- surface reaction AlI4* → AlI3* + I* over θ-CuAl2(101) (Al/Cu termination): harmonic transition-state theory on rev-vdW-DF2 (remark: this method missed its lab check on barriers) log10 of the forward rate coefficient in s⁻¹ at 200 °C 9.5, log10 of the forward rate coefficient in s⁻¹ at 300 °C 10.0, log10 of the forward rate coefficient in s⁻¹ at 400 °C 10.4, log10 of the backward rate constant in site⁻¹ s⁻¹ at 300 °C and unit coverages 1.8